Simulation summary

| compound | symmetry | case | theory | result | experiment |
|---|---|---|---|---|---|
| forsterite (Mg2SiO4) | #62 | - | r2SCAN+rVV10 | crystallographic density Dx 3.27 g/cm³; E_compound − E_competing phases -23 meV atom⁻¹; cohesive energy 5.95 eV/atom | density = 3.22 g/cm³ (olivine) |
| intermetallic Ra3LaPd4 | #11 | - | r²SCAN | crystallographic density Dx 8.29 g/cm³; E_compound − E_competing phases 39 meV atom⁻¹; cohesive energy 3.65 eV/atom; electronic density of states at the Fermi level N(EF) 0.43 per eV per atom | - |
| Rh3GaAs2 | P21/m | - | r2SCAN+rVV10 | crystallographic density Dx 9.55 g/cm³; E_compound − E_competing phases 48 meV atom⁻¹; cohesive energy 5.00 eV/atom; electronic density of states at the Fermi level N(EF) 0.30 per eV per atom | - |
| lithium cadmium tin sulfide (Li2CdSnS4) | #31 | - | r²SCAN | crystallographic density Dx 3.40 g/cm³; E_compound − E_competing phases -10 meV atom⁻¹; cohesive energy 3.41 eV/atom | - |
| zirconium nickel arsenide (ZrNi4As2) | #136 | - | r²SCAN | crystallographic density Dx 8.58 g/cm³; E_compound − E_competing phases -14 meV atom⁻¹; cohesive energy 4.86 eV/atom; electronic density of states at the Fermi level N(EF) 0.74 per eV per atom | - |
| bismuth gallium oxide (Bi25GaO40) | #195 | NM calculation | r²SCAN | crystallographic density Dx 9.16 g/cm³; cohesive energy 3.92 eV/atom | - |
| calcium chromium oxide (Ca3CrO5) | #129 | - | r2SCAN+U | crystallographic density Dx 3.22 g/cm³ | - |
| Ba2CaLa5Ga12 | R-3m | - | r2SCAN+rVV10 | crystallographic density Dx 5.55 g/cm³; E_compound − E_competing phases 27 meV atom⁻¹; cohesive energy 3.91 eV/atom; electronic density of states at the Fermi level N(EF) 0.59 per eV per atom | - |
| titanium indium boride (Ti2InB2) | #187 | - | r²SCAN | crystallographic density Dx 5.98 g/cm³; E_compound − E_competing phases -24 meV atom⁻¹; cohesive energy 5.63 eV/atom; electronic density of states at the Fermi level N(EF) 0.27 per eV per atom | - |
| bismuth oxide (BiO2) | #15 | - | r²SCAN | crystallographic density Dx 9.34 g/cm³; E_compound − E_competing phases -1 meV atom⁻¹; cohesive energy 3.75 eV/atom | - |
| Be4 F1 H1 N2 | #121 | - | r2SCAN+rVV10 | crystallographic density Dx 2.31 g/cm³; E_compound − E_competing phases 187 meV atom⁻¹; cohesive energy 4.82 eV/atom | - |
| SrYSb | P4/nmm | - | r2SCAN+rVV10 | crystallographic density Dx 5.03 g/cm³; E_compound − E_competing phases 63 meV atom⁻¹; cohesive energy 4.01 eV/atom; electronic density of states at the Fermi level N(EF) 0.87 per eV per atom | - |
| Be2 C5 Si4 | #137 | - | r²SCAN | crystallographic density Dx 3.07 g/cm³; cohesive energy 6.05 eV/atom | - |
| silver magnesium indium telluride (AgMg2InTe4) | #121 | - | r2SCAN+rVV10 | crystallographic density Dx 4.86 g/cm³; E_compound − E_competing phases 9 meV atom⁻¹; cohesive energy 3.10 eV/atom | - |
| Si2Se3S | P21 | - | r2SCAN+rVV10 | crystallographic density Dx 3.48 g/cm³; E_compound − E_competing phases 5 meV atom⁻¹; cohesive energy 4.02 eV/atom | - |
| wurtsalt ZnZrN2 | P3m1 | - | r²SCAN | crystallographic density Dx 6.24 g/cm³; E_compound − E_competing phases -57 meV atom⁻¹; cohesive energy 5.31 eV/atom | - |
| alpha-B2O3 | P3121 | - | r²SCAN | crystallographic density Dx 2.53 g/cm³; E_compound − E_competing phases -1553 meV atom⁻¹; cohesive energy 6.72 eV/atom | density = 2.56 g/cm³ (B2O3-I (hexagonal)), cohesive energy = 6.4718 eV per atom (hexagonal, 0 K) |
| Sc5Te6Se2 | C2/m | - | PBEsol | crystallographic density Dx 5.31 g/cm³; E_compound − E_competing phases 65 meV atom⁻¹; electronic density of states at the Fermi level N(EF) 0.28 per eV per atom | - |
| Ba1 Ge1 O6 Sr1 Ti1 | #216 | - | r²SCAN | crystallographic density Dx 6.16 g/cm³; E_compound − E_competing phases 56 meV atom⁻¹; cohesive energy 5.87 eV/atom | - |
| Ge1 Ni2 Te1 | #160 | - | r²SCAN | crystallographic density Dx 7.72 g/cm³; E_compound − E_competing phases 37 meV atom⁻¹; cohesive energy 4.08 eV/atom; electronic density of states at the Fermi level N(EF) 0.47 per eV per atom | - |
| CuCd15Ge15BiAs32 | P-4 | - | HSEsol | crystallographic density Dx 5.72 g/cm³; E_compound − E_competing phases 18 meV atom⁻¹ | - |
| Cs7Fe8Ge15O44(AsO4) | P1 | - | r2SCAN+U | crystallographic density Dx 3.83 g/cm³ | - |
| As1 Bi1 In2 S2 | #156 | - | rev-vdW-DF2 | crystallographic density Dx 5.69 g/cm³; E_compound − E_competing phases 52 meV atom⁻¹ | - |
| ordered Sc0.5In0.5N | #166 | - | r²SCAN | crystallographic density Dx 6.50 g/cm³; E_compound − E_competing phases 117 meV atom⁻¹; cohesive energy 5.02 eV/atom | - |